Calculated properties

Mn2Ru4Al3In3 [#139] by GGA-PBEsol (remark: without LO-TO splitting) → highest zone-center phonon frequency 304 cm-1